Compound, Case, Functional, Remark, Shortest Cl-Al bond length between adsorbate and surface [angstrom], Shortest B-O bond length between adsorbate and surface [angstrom], Largest B-Cl bond length change upon adsorption [angstrom]
adsorbed BCl3 on a bare α-Al2O3 (0001) surface, "molecular adsorption, coverage 0.73 nm⁻²", r2SCAN+rVV10, "at best metastable, as a reacted form is lower in r2SCAN+rVV10; a bond of the surface opens", 2.32, 1.39, 0.261